At the r²SCAN level, Y:HfO2 in the antipolar Pbca phase, 6.25 cation% Y, with compensating V_O on 1.56% of O sites (epitaxially strained to the (111) plane of the polar phase at -1% biaxial strain, in its own lowest-energy orientation, single Hf30Y2O63 SQS) (remark: not checked against measurements) shows a min(a_pc, b_pc, c_pc) of 5.030 Å, a length of the middle pseudocubic axis of 5.068 Å and a longest edge of the pseudocubic cell of 5.219 Å.
At the GGA-PBEsol level, tetragonal P42/nmc Hf0.5Zr0.5O2 with Al substituting 3.12% of the cation sites and H substituting 1.56% of the anion sites (fully relaxed Zr16Hf15AlO63H supercell, one special quasi-random structure) (remark: not checked against measurements) shows a min(a_pc, b_pc, c_pc) of 5.047 Å, a length of the middle pseudocubic axis of 5.047 Å and a longest edge of the pseudocubic cell of 5.167 Å.
At the GGA-PBEsol level, La:ZrO2 in the antipolar Pbca phase, 12.5 cation% La, with compensating V_O on 3.12% of O sites (epitaxially strained to the (111) plane of the polar phase at +2% biaxial strain, in its own lowest-energy orientation, single Zr28La4O62 SQS) (remark: not checked against measurements) shows a min(a_pc, b_pc, c_pc) of 5.162 Å, a length of the middle pseudocubic axis of 5.198 Å and a longest edge of the pseudocubic cell of 5.292 Å.
According to r²SCAN, monoclinic P21/c HfO2 co-doped with Ba (3.12%) and Mo (3.12%) on the cation sublattice (fully relaxed Hf30BaMoO64 supercell, one special quasi-random structure) (remark: not checked against measurements) has a min(a_pc, b_pc, c_pc) of 5.139 Å, a length of the middle pseudocubic axis of 5.205 Å and a longest edge of the pseudocubic cell of 5.295 Å.
According to LDA, antipolar orthorhombic (Pbca) Hf0.5Zr0.5O2 with N on 1.56% of the anion sites and F on 1.56% of the anion sites (stress-free, one quasi-random Hf16Zr16O62NF cell) (remark: not checked against measurements) has a min(a_pc, b_pc, c_pc) of 4.973 Å, a length of the middle pseudocubic axis of 5.025 Å and a longest edge of the pseudocubic cell of 5.193 Å.
At the GGA-PBEsol level, Eu:Hf0.5Zr0.5O2 in the antipolar Pbca phase, 18.8 cation% Eu, with compensating V_O on 4.69% of O sites (fully relaxed Hf13Zr13Eu6O61 supercell, one special quasi-random structure) (remark: not checked against measurements; the antipolar phase is strongly distorted; a more distorted form of the stress-free antipolar phase is lower) shows a min(a_pc, b_pc, c_pc) of 5.109 Å, a length of the middle pseudocubic axis of 5.147 Å and a longest edge of the pseudocubic cell of 5.231 Å.
At the GGA-PBEsol level, La:ZrO2 in the antipolar Pbca phase, 6.25 cation% La, with compensating V_O on 1.56% of O sites (epitaxially strained to the (001) plane of the polar phase at +3% biaxial strain, in its own lowest-energy orientation, single Zr30La2O63 SQS) (remark: not checked against measurements) shows a min(a_pc, b_pc, c_pc) of 4.929 Å, a length of the middle pseudocubic axis of 5.228 Å and a longest edge of the pseudocubic cell of 5.443 Å.
According to LDA, Ho:ZrO2 in the antipolar Pbca phase, 6.25 cation% Ho, with compensating V_O on 1.56% of O sites (fully relaxed Zr30Ho2O63 supercell, one special quasi-random structure) (remark: not checked against measurements) has a min(a_pc, b_pc, c_pc) of 5.002 Å, a length of the middle pseudocubic axis of 5.058 Å and a longest edge of the pseudocubic cell of 5.220 Å.
At the LDA level, tetragonal (P42/nmc) Hf0.5Zr0.5O2:Ho with Ho at a cation-site fraction of 12.5% and compensating V_O at an O-site fraction of 3.12% (fully relaxed Hf14Zr14Ho4O62 supercell, one special quasi-random structure) (remark: not checked against measurements) shows a min(a_pc, b_pc, c_pc) of 5.056 Å, a length of the middle pseudocubic axis of 5.060 Å and a longest edge of the pseudocubic cell of 5.083 Å.
At the r2SCAN+rVV10 level, Nd-doped polar orthorhombic ZrO2 (Pca2₁) with Nd on 6.25% of cation sites and charge-compensating vacancies on 1.56% of O sites (epitaxially strained to the (111) plane of the polar phase at +2% biaxial strain, in its own lowest-energy orientation, single Zr30Nd2O63 SQS) (remark: not checked against measurements) shows a min(a_pc, b_pc, c_pc) of 5.126 Å, a length of the middle pseudocubic axis of 5.153 Å and a longest edge of the pseudocubic cell of 5.335 Å.
According to r²SCAN, C-doped monoclinic ZrO2 (P21/c) with C on 1.56% of anion sites and charge-compensating vacancies on 1.56% of O sites (fully relaxed Zr32CO62 supercell) (remark: not checked against measurements) has a min(a_pc, b_pc, c_pc) of 5.164 Å, a length of the middle pseudocubic axis of 5.224 Å and a longest edge of the pseudocubic cell of 5.343 Å.
At the r²SCAN level, tetragonal (P42/nmc) HfO2 co-doped with 3.12 at.% Ca and 3.12 at.% Mo (cation basis) (fully relaxed Hf30CaMoO64 supercell, one special quasi-random structure) (remark: not checked against measurements) shows a min(a_pc, b_pc, c_pc) of 5.077 Å, a length of the middle pseudocubic axis of 5.077 Å and a longest edge of the pseudocubic cell of 5.211 Å.
According to HSE06, tetragonal (P42/nmc) Hf0.5Zr0.5O2:Pr with Pr at a cation-site fraction of 12.5% and compensating V_O at an O-site fraction of 3.12% (fully relaxed Hf14Zr14Pr4O62 supercell, one special quasi-random structure) (remark: not checked against measurements) has a min(a_pc, b_pc, c_pc) of 5.139 Å, a length of the middle pseudocubic axis of 5.143 Å and a longest edge of the pseudocubic cell of 5.187 Å.
At the r²SCAN level, La:HfO2 in the antipolar Pbca phase, 6.25 cation% La, with compensating V_O on 1.56% of O sites (epitaxially strained to the (111) plane of the polar phase at 0% biaxial strain, in its own lowest-energy orientation, single Hf30La2O63 SQS) (remark: not checked against measurements) shows a min(a_pc, b_pc, c_pc) of 5.038 Å, a length of the middle pseudocubic axis of 5.103 Å and a longest edge of the pseudocubic cell of 5.266 Å.
At the LDA level, monoclinic P21/c HfO2 co-doped with Ba (3.12%) and Ta (6.25%) on the cation sublattice (fully relaxed Hf29Ta2BaO64 supercell, one special quasi-random structure) (remark: not checked against measurements) shows a min(a_pc, b_pc, c_pc) of 5.064 Å, a length of the middle pseudocubic axis of 5.159 Å and a longest edge of the pseudocubic cell of 5.213 Å.
At the r2SCAN+rVV10 level, antipolar orthorhombic (Pbca) Hf0.5Zr0.5O2 with Se on 1.56% of the anion sites (stress-free, one quasi-random Hf16Zr16O63Se cell) (remark: not checked against measurements) shows a min(a_pc, b_pc, c_pc) of 5.038 Å, a length of the middle pseudocubic axis of 5.079 Å and a longest edge of the pseudocubic cell of 5.262 Å.
According to GGA-PBEsol, monoclinic P21/c HfO2 co-doped with Sr (3.12%) and Mo (3.12%) on the cation sublattice (fully relaxed Hf30SrMoO64 supercell, one special quasi-random structure) (remark: not checked against measurements) has a min(a_pc, b_pc, c_pc) of 5.110 Å, a length of the middle pseudocubic axis of 5.190 Å and a longest edge of the pseudocubic cell of 5.270 Å.
At the r²SCAN level, non-polar orthorhombic (Pbcn) Hf0.5Zr0.5O2 with Sc on 12.5% of the cation sites and Mo on 6.25% of the cation sites (stress-free, one quasi-random Hf13Zr13Sc4Mo2O64 cell) (remark: not checked against measurements) shows a min(a_pc, b_pc, c_pc) of 4.921 Å, a length of the middle pseudocubic axis of 5.212 Å and a longest edge of the pseudocubic cell of 5.734 Å.
At the r²SCAN level, monoclinic (P21/c) ZrO2 with Sc on 6.25% of the cation sites and H on 3.12% of the anion sites (stress-free, one quasi-random Zr30Sc2O62H2 cell) (remark: not checked against measurements) shows a min(a_pc, b_pc, c_pc) of 5.156 Å, a length of the middle pseudocubic axis of 5.207 Å and a longest edge of the pseudocubic cell of 5.330 Å.
At the r²SCAN level, antipolar orthorhombic (Pbca) Hf0.5Zr0.5O2 with Y on 3.12% of the cation sites and F on 1.56% of the anion sites (stress-free, one quasi-random Zr16Hf15YO63F cell) (remark: not checked against measurements) shows a min(a_pc, b_pc, c_pc) of 5.036 Å, a length of the middle pseudocubic axis of 5.094 Å and a longest edge of the pseudocubic cell of 5.257 Å.
According to r2SCAN+rVV10, Pbcn-phase HfO2 with Mg and Nb substituting 3.12% and 6.25% of the cations, respectively (fully relaxed Hf29Nb2MgO64 supercell, one special quasi-random structure) (remark: not checked against measurements) has a min(a_pc, b_pc, c_pc) of 4.887 Å, a length of the middle pseudocubic axis of 5.190 Å and a longest edge of the pseudocubic cell of 5.706 Å.
At the GGA-PBEsol level, antipolar orthorhombic (Pbca) ZrO2 with Ce on 12.5% of the cation sites (clamped to the polar phase's (001) plane at +2% biaxial strain, in its own lowest orientation, one quasi-random Zr28Ce4O64 cell) (remark: not checked against measurements) shows a min(a_pc, b_pc, c_pc) of 4.995 Å, a length of the middle pseudocubic axis of 5.204 Å and a longest edge of the pseudocubic cell of 5.395 Å.
At the LDA level, t-phase Hf0.5Zr0.5O2 (space group P42/nmc) with 6.25 cation% Sn (epitaxially strained to the (111) plane of the polar phase at +2% biaxial strain, in its own lowest-energy orientation, single Hf15Zr15Sn2O64 SQS) (remark: not checked against measurements; the tetragonal cell is distorted, and is tetragonal only on average) shows a min(a_pc, b_pc, c_pc) of 5.048 Å, a length of the middle pseudocubic axis of 5.056 Å and a longest edge of the pseudocubic cell of 5.173 Å.
At the r²SCAN level, antipolar Pbca ZrO2 co-doped with 6.25% Al and 3.12% Si on the cation sublattice and charge-compensated by 1.56% vacancies on the O sublattice (fully relaxed Zr29Al2SiO63 supercell, one special quasi-random structure) (remark: not checked against measurements) shows a min(a_pc, b_pc, c_pc) of 5.042 Å, a length of the middle pseudocubic axis of 5.081 Å and a longest edge of the pseudocubic cell of 5.209 Å.